| Crystal | Space group | Case | Functional | Remark | Result | expt. |
|---|---|---|---|---|---|---|
| Kr | P63/mmc | at 2 GPa | HSE06+D3 | - | electron band mass 0.41 m0 | Kr (solid, Fm-3m) at ambient pressure: electron mass = 0.5 m_e (from Wannier series of methyl iodide impurity, impurity absorption spectra) |
| BiSn4Ca2Sb3 | #6 | at 2 GPa | BLYP | doubtful | D(E) averaged from about 0.2 eV below to about 0.2 eV above EF 0.376 states/eV per atom | - |
| Fe2Pt | C2/m | at 3 GPa | DFT-r2SCAN | - | D(E) averaged from about 0.2 eV below to about 0.2 eV above EF 0.629 states/eV per atom; spin polarization near the Fermi level -56.21 %; largest on-site spin moment 3.041 μB | - |
| Pb7Nb10 | #162 | -1.6% biaxial strain in the (0001) plane | r2SCAN-L | - | D(E) averaged from about 0.4 eV below to about 0.4 eV above EF 0.664 states/eV per atom | - |